Ga₂AlPAs₂ (I4̄m2, tetragonal) by PET-OMat-S (machine-learned potential) → elastic constant C44 52.07 GPa
GeSb2Se4 (R-3m) by PET-OMAD-S (machine-learned potential) (remark: doubtful: it relaxed to a cell whose proportions differ from the given one's by over 8%) → elastic constant C44 17.99 GPa, Poisson's ratio (Hill average) 0.376, longitudinal speed of sound in a polycrystal 3.317 km/s, transverse speed of sound in a polycrystal 1.479 km/s, elastic Debye temperature 173.2 K
VCrTe₃ (R3̄, rhombohedral) by PET-OMat-S (machine-learned potential) → elastic constant C44 32.78 GPa, highest zone-centre vibration of the computed cell 229.7 cm⁻¹, Poisson's ratio (Hill average) 0.292, longitudinal speed of sound in a polycrystal 3.480 km/s, transverse speed of sound in a polycrystal 1.887 km/s, elastic Debye temperature 215.4 K
Ga₇As₄Sb₃ (R3, rhombohedral) by PBE → elastic constant C44 29.34 GPa, Poisson's ratio (Hill average) 0.237, Vickers hardness (empirical estimate) 4.950 GPa, longitudinal speed of sound in a polycrystal 4.280 km/s, transverse speed of sound in a polycrystal 2.511 km/s, elastic Debye temperature 278.7 K